Crystal & Symmetry & Theory & Maximum local moment m$_{max}$ [μB] & Spontaneous magnetization [T] & abs(P(E$_{F}$)) [%] & Magnetic energy difference ΔE = E$_{other}$ − E$_{FM}$ (lowest-energy other order) [meV per magnetic atom] \\
\hline
orthorhombic W$_{3}$FeB$_{3}$ & Cmcm & DFT-r2SCAN & 1.58 & 0.25 & 18 & 28 \\